sapphire (Al$_{2}$O$_{3}$), interstitial tungsten atom (W$_{\mathrm{i}}$), charge +1, spin 1/2, about Ci symmetry, nucleus: Al with 6 O at 1.83 to 1.98 Å, 3.68 Å from the atom with the most spin, mean of 2 alike; DD-PBE0 on HSE06 geometries (remark: the sign means little, as η is near 1); ²⁷Al nuclear quadrupole coupling constant (NQCC): -3.03 MHz